With LAK on r²SCAN geometries, we obtain for a Zn atom (neighbours O at 1.89, 1.94, 2.07 and 2.14 Å; nearest metal Ga at 2.76 Å; 2.69 Å from the defect) at an O vacancy holding two H (charge +1; as two H on metals; the missing O was bonded to 3 Ga and 1 Zn; nearest metals Ga at 1.8 Å, Ga at 2.0 Å, Ga at 2.4 Å, Zn at 2.5 Å and Ga at 3.5 Å) in amorphous InGaZnO_x (In/Ga/Zn molar ratio 1/4/1) (remark: a learned potential made the glass; the structure isn't a minimum in HSE06; the isotropic part lacks core polarization; this form is never the stable one in HSE06) a ⁶⁷Zn Fermi contact coupling constant of -6.8 MHz, a smallest-magnitude principal value of the ⁶⁷Zn hyperfine tensor of -6.5 MHz, an intermediate-magnitude principal value of the ⁶⁷Zn hyperfine tensor of -7.0 MHz and a principal ⁶⁷Zn hyperfine coupling constant of largest magnitude of -7.1 MHz.
With r2SCAN, we obtain for a Zn atom (neighbours O at 1.87, 1.87, 1.99 and 2.38 Å; nearest metal Zn at 2.75 Å; 4.68 Å from the defect) at an O vacancy (charge +1; the missing O was bonded to 1 Ga and 2 Zn; nearest metals Ga at 1.9 Å, Zn at 2.2 Å, Zn at 2.3 Å, Zn at 3.3 Å and Zn at 3.4 Å) in amorphous Ga-Zn oxide (Ga:Zn = 1:2) (remark: not checked against measurements; a learned potential made the glass; the isotropic part lacks core polarization; this form is never the stable one in HSE06) a ⁶⁷Zn Fermi contact coupling constant of 30.9 MHz, a smallest-magnitude principal value of the ⁶⁷Zn hyperfine tensor of 29.9 MHz, an intermediate-magnitude principal value of the ⁶⁷Zn hyperfine tensor of 30.4 MHz and a principal ⁶⁷Zn hyperfine coupling constant of largest magnitude of 32.3 MHz.
Calculations on a Zn atom (neighbours O at 1.87, 1.95 and 1.97 Å; nearest metal In at 2.98 Å; 2.03 Å from the defect) at an O vacancy (charge +1; the missing O was bonded to 1 In, 1 Ga and 1 Zn; nearest metals In at 1.8 Å, Zn at 2.0 Å, Ga at 2.8 Å, In at 3.6 Å and Zn at 4.0 Å) in amorphous InGaZnO4 of low density (4.75 g/cm³) with HSE06 on r²SCAN geometries (remark: not checked against measurements; a learned potential made the glass; the isotropic part lacks core polarization; this form is never the stable one in HSE06) yield a ⁶⁷Zn Fermi contact coupling constant of 36.6 MHz, a smallest-magnitude principal value of the ⁶⁷Zn hyperfine tensor of 29.6 MHz, an intermediate-magnitude principal value of the ⁶⁷Zn hyperfine tensor of 31.7 MHz and a principal ⁶⁷Zn hyperfine coupling constant of largest magnitude of 48.5 MHz.
With HSE06 on r²SCAN geometries, we obtain for a Zn atom (neighbours O at 1.93, 1.96, 1.96 and 2.01 Å; nearest metal In at 2.98 Å; 2.66 Å from the defect) at interstitial H (charge 0; as H on metal; nearest metals In at 2.4 Å, Zn at 2.7 Å, Zn at 2.8 Å, Zn at 3.0 Å and In at 3.1 Å) in amorphous InGaZnO_x (In/Ga/Zn molar ratio 3/1/2) (remark: a learned potential made the glass; the structure isn't a minimum in HSE06; the isotropic part lacks core polarization; this form is never the stable one in HSE06) a ⁶⁷Zn Fermi contact coupling constant of -6.6 MHz, a smallest-magnitude principal value of the ⁶⁷Zn hyperfine tensor of -5.9 MHz, an intermediate-magnitude principal value of the ⁶⁷Zn hyperfine tensor of -6.7 MHz and a principal ⁶⁷Zn hyperfine coupling constant of largest magnitude of -7.2 MHz.